With MACE-MPA-0 (machine-learned potential), we obtain for cobalt substituting for silicon (site 6 of 9) in Sn$_{2}$Si$_{9}$C [P3m1] (1 out of 27) a substitution energy E$_{sub}$ of 0.9 eV. Calculations on the (110) Al$_{2}$NiNb surface [P4/mmm] (10.1 Å thick layer) with WC yield a calculated band gap of 0.0 eV. With HSEsol, we obtain for the (110) surface of Y4RhNi [C2/c] (12.4 Å film) a DOS within ~0.2 eV of E$_{F}$ of 0.746 states/eV per atom. Calculations on the (110) HfScP$_{2}$ surface [I4$_{1}$/amd] (9.2 Å thick layer) with HISS yield a calculated band gap of 0.0 eV. With DFT (PBEsol), we obtain for a neutral tantalum antisite on the lithium site in AlIrTaLi [F$\bar{4}$3m] (simulation box of 32 atoms) (remark: doubtful: the moment doesn't fit the electron count, so bands are partly filled on this k-mesh) a net spin magnetisation per cell of 1.627 μB and a maximum spin magnetic moment on a single atom of 0.508 μB. Calculations on Fe$_{2}$ScSiC [Cmcm] with SevenNet-l3i5 (machine-learned potential) yield a volume per atom of 12 A^3/atom. Calculations on the (101) surface of TiZn [P4/mmm] (9.0 Å film) with DFT (r2SCAN) yield a surface formation energy of 1.9 J/m2. With hybrid DFT (HSE06), we obtain for arsenic substituting for tellurium in Mg$_{3}$Se$_{2}$Te [Cc] (1 out of 8) a calculated width of the largest electronic gap close to E$_{F}$ of 1.738 eV, a calculated energy gap between occupied and unoccupied states of 1.261 eV, a net spin magnetisation per cell of 1 μB and a maximum spin magnetic moment on a single atom of 0.433 μB. With HSE06+D3(BJ), we obtain for a two-dimensional structure of SnVHf$_{2}$S$_{8}$ [P2/m] (1 monolayer) (remark: doubtful: it includes the strain energy of another functional's geometry) an E$_{form}$ of -1.2 eV/atom. Calculations on chromium substituting for nickel in CaF2-type NiSi$_{2}$ (1 out of 16) with DFT-LDA (remark: doubtful: it includes the strain energy of another functional's geometry) yield a substitution energy E$_{sub}$ of 0.4 eV. With DFT-LDA, we obtain for cobalt substituting for silicon in TaSi$_{2}$ [P3$_{2}$12] (1 out of 18) (remark: doubtful: it includes the strain energy of another functional's geometry) a substitution energy E$_{sub}$ of 1.3 eV. With hybrid DFT (HSE06), we obtain for Cd$_{2}$Al$_{10}$Ag$_{3}$Au$_{9}$Sr$_{6}$ [P1] (middle dopant pair) (remark: doubtful: it includes the strain energy of another functional's geometry) a pair association energy (negative favors association) of 0.103 eV. With hybrid DFT (HSE06), we obtain for the (001) monoclinic In2GaAlSe6 surface [C2/c] (thickness t = 7.9 Å) a CBM depth below vacuum of 4.1 eV. Calculations on Al$_{5}$TaTi$_{4}$ [P4/mmm] with DFT (PBEsol) yield a volume per atom of 16 A^3/atom. Calculations on the (10$\bar{1}$0) Sn$_{2}$In$_{6}$Mg surface [P$\bar{3}$m1] (9.0 Å thick layer) with LDA (VWN) yield a calculated band gap of 0.0 eV. Calculations on a neutral zinc antisite on the aluminum site (13-fold site) in Al$_{6}$Zn$_{2}$Rh [P31m] (27-atom simulation cell, with respect to the elemental phases) with r2SCAN+D3(BJ) yield a formation energy E$_{f}$ of 0.2 eV. With MS1, we obtain for gold substituting for zirconium in Zr$_{2}$Al$_{4}$C$_{5}$ [R$\bar{3}$m] (1 out of 8) (remark: doubtful: it includes the strain energy of another functional's geometry) a substitution energy E$_{sub}$ of 6.7 eV. Calculations on the (11$\bar{2}$0) AlTi$_{2}$C surface [R3m] (6.1 Å thick layer) with r2SCAN+D3(BJ)-ATM yield a DOS within ~0.2 eV of E$_{F}$ of 0.771 states/eV per atom. Calculations on the neutral platinum vacancy in NiPt$_{2}$Ge$_{4}$ [R$\bar{3}$m] (simulation box of 28 atoms) with r2SCAN+rVV10 yield a DOS within ~0.4 eV of E$_{F}$ of 0.360 states/eV per atom. Calculations on the (11-20) surface of InB2P2As [P3m1] (5.2 Å film) with r2SCAN+SOC yield a CBM depth below vacuum of 4.4 eV. Calculations on the neutral germanium vacancy (4-fold site) in Au$_{4}$Sr$_{2}$Ge$_{3}$As [P$\bar{4}$m2] (30-atom simulation cell, with respect to the elemental phases) with SevenNet-l3i5 (machine-learned potential) yield a formation energy E$_{f}$ of -0.1 eV. With r2SCAN+SOC, we obtain for the (001) Sc$_{2}$YTe$_{4}$ surface [C2/m] (19.2 Å thick layer) a DOS within ~0.2 eV of E$_{F}$ of 0.519 states/eV per atom. Calculations on the neutral ruthenium vacancy (site 2 of 4) in Al$_{3}$PtRu$_{4}$Ti$_{2}$ [R3m] (30-atom simulation cell, with respect to the elemental phases) with DFT (r2SCAN) yield a formation energy E$_{f}$ of 2.8 eV. With rVV10, we obtain for a neutral H vacancy in Li2HOCl [P4mm] (40-atom cell, from the pure elements) a formation energy E$_{f}$ of 2.8 eV.